Simulation summary

crystal & case & functional & remark & result \\
\hline
a-In–Ga–Zn–O with cation ratio In:Ga:Zn = 1:2:1 & O atom (bonded to 1 In, 2 Ga and 1 Zn; 3.89 Å from the defect) at an O vacancy (charge +2; the missing O was bonded to 2 Ga and 2 Zn; nearest metals Ga at 2.1 Å, Zn at 2.2 Å, Zn at 2.5 Å, Ga at 2.6 Å and Ga at 3.4 Å) & r²SCAN & such values missed their lab check; a learned potential made the glass & ¹⁷O QCC (C_Q) -2.32 MHz; quadrupolar asymmetry parameter η$_Q$ 0.19 \\
amorphous oxide of Ga and Zn in the atomic ratio 1:5 & O atom (bonded to 1 Ga and 2 Zn at 1.82 to 1.90 Å), defect-free, quenched sample 6 & HSE06 on r2SCAN geometries & such values missed their lab check; a learned potential made the glass & ¹⁷O QCC (C_Q) 4.31 MHz \\
amorphous oxide of In and Zn in the atomic ratio 1:2 & O atom (bonded to 2 In and 2 Zn; 3.12 Å from the defect) at interstitial H (charge +1; as a hydroxyl; nearest metals Zn at 2.4 Å, Zn at 2.5 Å, Zn at 2.5 Å, In at 2.6 Å and Zn at 2.6 Å) & r²SCAN & such values missed their lab check; a learned potential made the glass & ¹⁷O QCC (C_Q) 1.64 MHz; quadrupolar asymmetry parameter η$_Q$ 0.28 \\
a-In–Ga–Zn–O with cation ratio In:Ga:Zn = 2:3:1 & O atom (bonded to 2 In, 1 Ga and 1 Zn; 3.04 Å from the defect) at an O vacancy (charge 0; the missing O was bonded to 1 In and 2 Ga; nearest metals Ga at 1.7 Å, Ga at 1.8 Å, In at 2.6 Å, In at 3.2 Å and Zn at 3.5 Å) & r²SCAN & such values missed their lab check; a learned potential made the glass & ¹⁷O QCC (C_Q) 3.85 MHz; quadrupolar asymmetry parameter η$_Q$ 0.70 \\
amorphous In-Ga-Zn oxide (In:Ga:Zn = 4:1:1) & O atom (bonded to 4 In; 2.97 Å from the defect) at interstitial H (charge -1; as a hydroxyl; nearest metals In at 2.6 Å, In at 2.7 Å, In at 2.7 Å, In at 3.0 Å and In at 3.1 Å) & LAK on r2SCAN geometries & such values missed their lab check; a learned potential made the glass; it may ionize in a larger cell; metals trap two of the electrons, and in HSE06 such forms are almost never as stable as charge +1 & ¹⁷O QCC (C_Q) -1.82 MHz \\
amorphous oxide of Ga and Zn in the atomic ratio 2:1 & O atom (neighbours Ga at 1.87 Å (which has 4 O), Ga at 1.87 Å (4 O), Ga at 2.07 Å (3 O); 3.14 Å from the defect) at an O vacancy (charge 0; the missing O was bonded to 3 Ga; nearest metals Ga at 1.4 Å, Ga at 1.5 Å, Ga at 2.8 Å, Ga at 3.4 Å and Ga at 3.6 Å) & r²SCAN & such values missed their lab check; a learned potential made the glass; includes a lasting rearrangement of the glass & ¹⁷O QCC (C_Q) 6.00 MHz; quadrupolar asymmetry parameter η$_Q$ 0.41 \\
a-In–Ga–Zn–O with cation ratio In:Ga:Zn = 1:4:1 & O atom (bonded to 1 In and 2 Ga at 1.84 to 2.14 Å), defect-free, quenched sample 8 & r²SCAN & such values missed their lab check; a learned potential made the glass & ¹⁷O QCC (C_Q) 5.29 MHz; quadrupolar asymmetry parameter η$_Q$ 0.33 \\
amorphous Ga-Zn oxide (Ga:Zn = 5:1) & O atom (bonded to 2 Ga and 1 Zn; to 3 Ga and 1 Zn without the defect; 2.88 Å from the defect) at an O vacancy holding one H (charge -1; as H on metal; the missing O was bonded to 3 Ga; nearest metals Ga at 1.6 Å, Ga at 2.1 Å, Ga at 2.2 Å, Zn at 3.2 Å and Ga at 3.6 Å) & LAK on r2SCAN geometries & such values missed their lab check; a learned potential made the glass; metals trap two of the electrons & ¹⁷O QCC (C_Q) 5.22 MHz \\
amorphous oxide of In and Zn in the atomic ratio 2:1 & O atom (bonded to 4 In; 3.56 Å from the defect) at interstitial H (charge +1; as a hydroxyl; nearest metals Zn at 2.4 Å, Zn at 2.5 Å, In at 2.6 Å, Zn at 2.6 Å and Zn at 3.0 Å) & HSE06 on r2SCAN geometries & such values missed their lab check; a learned potential made the glass & ¹⁷O QCC (C_Q) 5.05 MHz \\
a-In–Ga–Zn–O with cation ratio In:Ga:Zn = 10:1:1 & O atom (bonded to 2 In and 1 Zn; to 3 In and 1 Zn without the defect; 3.90 Å from the defect) at an O vacancy holding one H (charge +1; as H on metal; the missing O was bonded to 3 In and 1 Zn; nearest metals In at 2.2 Å, In at 2.3 Å, Zn at 2.7 Å, In at 2.7 Å and Zn at 3.6 Å) & r²SCAN & such values missed their lab check; a learned potential made the glass & ¹⁷O QCC (C_Q) 3.84 MHz; quadrupolar asymmetry parameter η$_Q$ 0.42 \\
a-In–Ga–Zn–O with cation ratio In:Ga:Zn = 3:1:2 & O atom (bonded to 2 In and 1 Ga; 3.32 Å from the defect) at an O vacancy (charge 0; the missing O was bonded to 2 In, 1 Ga and 1 Zn; nearest metals In at 1.7 Å, Ga at 1.8 Å, In at 2.7 Å, Zn at 2.7 Å and Ga at 3.6 Å) & LAK on r2SCAN geometries & such values missed their lab check; a learned potential made the glass & ¹⁷O QCC (C_Q) 4.03 MHz \\
amorphous oxide of In and Zn in the atomic ratio 1:5 & O atom (bonded to 1 In and 3 Zn at 1.96 to 2.35 Å), defect-free, quenched sample 6 & r²SCAN & such values missed their lab check; a learned potential made the glass & ¹⁷O QCC (C_Q) -1.59 MHz; quadrupolar asymmetry parameter η$_Q$ 0.67 \\